Computed values

Crystal & Symmetry & Method & Result \\
\hline
monoclinic PdNiTe$_{3}$ & Pm, no. 6 & r²SCAN & unscreened Drude plasma energy 3.64 eV; lowest of the three principal unscreened plasma energies 2.60 eV; lowest plasmon frequency 17.32 eV; plasmonic FOM (−Re ε/Im ε) at 633 nm 0.58; solar absorptance of an opaque sample 35 %; light transmittance τ$_{v}$ of a 10 nm layer 26 % \\
Sn3Sb2Se & P21/c & r²SCAN+rVV10 & 5s-projected local density of states at the Fermi level per eV per tin atom 0.15; 5p-projected local density of states at the Fermi level per eV per tin atom 0.25; 5s-projected local density of states at the Fermi level per eV per antimony atom 0.035; 5p-projected local density of states at the Fermi level per eV per antimony atom 0.50; 4p-projected local density of states at the Fermi level per eV per selenium atom 0.24 \\